{"formula": "Hf2WSi6", "sg": "C222", "xc": "HSE06", "calculated energy gap [eV]": 0.0}
{"formula": "InGaAl2Sb4", "sg": "Amm2", "xc": "r2SCAN", "density [g/cm^3]": 4.909, "average nearest-neighbour interatomic distance [Å]": 2.685, "cell length a [Å]": 4.429, "b-axis length [Å]": 8.866, "c lattice constant [Å]": 12.50, "⟨d⟩ from the Sb site to its 4 NNs [Å]": 2.712}
{"formula": "InSbTe4", "sg": "C2/m", "xc": "PBEsol", "electronic DOS in a window of about ±0.2 eV centered on the Fermi energy [states/eV per atom]": 0.579}
{"formula": "AgGaCl4", "sg": "I-4", "xc": "BEEF-vdW", "remark": "doubtful: it relaxed to a cell whose proportions differ from the given one's by over 8%", "hole effective mass (harmonic mean over directions) [m0]": 3.172}
{"formula": "Nb2VRh", "sg": "P4/mmm", "case": "(001)-plane biaxial strain: +4.5%", "xc": "HSE06", "cell volume per atom [Å³ per atom]": 16}
{"formula": "InGaAlN3", "sg": "P3m1", "case": "external pressure of 2.5 GPa", "xc": "r2SCAN", "volumetric change [%]": -1.377}
{"formula": "Ba2SrNa", "sg": "Pmmm", "case": "on the lattice of Ba2SrCa", "xc": "TM", "electronic DOS in a window of about ±0.2 eV centered on the Fermi energy [states/eV per atom]": 1.182, "mean carrier speed at the Fermi energy [10⁵ m/s]": 2.804}
{"formula": "rocksalt ZrN", "sg": "Fm-3m", "case": "under +6.75% shear between [001] and [110]", "xc": "AM05", "remark": "without LO-TO splitting", "top zone-centre optical mode [cm-1]": 499}